## Sc3InN4 [Pm-3m], (001) in-plane biaxial strain of -1.6%
CHGNet 0.3.0+D3(BJ) (machine-learned potential) results
energy difference ΔE with respect to the unstrained lattice: 4.916 meV atom⁻¹
mean biaxial stress (tension positive): -4.484 GPa